Calculated properties

cubic CsRbSnCl6 (F-43m) by DFT-PBEsol → atomic volume 29.8 Å³/atom
trigonal Sc2Ge2Se3S2 (P-3m1) by PET-OMat-S (machine-learned potential) (remark: doubtful: it includes the strain energy of another functional's geometry) → E_f -1.01 eV atom⁻¹
monoclinic Ge4S2SeTe (Pm), Bi_Te center, 1 in 4 by r²SCAN+rVV10 → ΔE_sub 1.09 eV
rhombohedral Sb2Se3 (R-3m), sheet, 2 layers by r²SCAN+D3(BJ) → mean nearest-neighbor separation 2.827 angstrom, z_max − z_min of the atomic positions 16.53 angstrom, mean layer spacing 9.683 angstrom
trigonal InGa2PAs2(11-20) surface (P3m1), 8.2 Å film by DFT-r2SCAN → ionization potential 5.28 eV
tetragonal YScN2 (P4/mmm) by SevenNet-l3i5 (machine-learned potential) → atomic volume 13.3 Å³/atom
rhombohedral TiNbH4 (R-3m), neutral Vac_Ti center, 24-atom cell by DFT-PBEsol → mean radial displacement of the defect's first coordination shell (positive outward) -0.033 angstrom, largest host-atom relaxation distance 0.092 angstrom
rhombohedral In4NP3(11-20) surface (R3m), 4.1 Å film by DFT-PBE → electron affinity χ 3.86 eV
gamma-TiCu (P4/nmm), (001) surface, 17.5 Å film by DFT-PBEsol → E_surf 2.73 J/m^2
Zr2CSn MAX phase, neutral Vac_Sn center, 32-atom cell, from the pure elements by DFT-PBE (remark: doubtful: it includes the strain energy of another functional's geometry) → defect formation energy 2.34 eV
graphite (C) (P6_3/mmc), sheet, 2 layers by DFT (LDA) → energy of cleavage 0.15 J/m^2
HfTi2N3 (P-3m1), neutral N vacancy (next to 3 Hf and 3 Ti), 24-atom cell, from the pure elements by PET-OMAD-S (machine-learned potential) → defect formation energy 3.14 eV